Computed values

Compound; System; Functional; Remark; Result
bare wurtzite ZnO(10-10); ordered monolayer of the carboxylic acid C11H5F17O2 (R-COOH → RCOO* + H*, R = 1H,1H,2H,2H-perfluorodecyl, H* on a surface anion); BEEF-vdW on rev-vdW-DF2 geometries; "not checked against measurements; a small difference, which magnifies errors"; "ΔE_rxn per additional molecule for a coverage change from 1.99 to 2.39 nm⁻² (exothermic if negative) -3.1 eV; ΔE_rxn per additional molecule for a coverage change from 2.39 to 2.98 nm⁻² (exothermic if negative) -3.5 eV"
bare NiAl(110); ordered monolayer of the phosphonic acid C11H25O3P (R-PO(OH)2 → RPO3H* + ½ H2, R = undecyl); r2SCAN+rVV10 on rev-vdW-DF2 geometries; "not checked against measurements; a small difference, which magnifies errors"; ΔE_rxn per additional molecule for a coverage change from 3.46 to 4.33 nm⁻² (exothermic if negative) -3.8 eV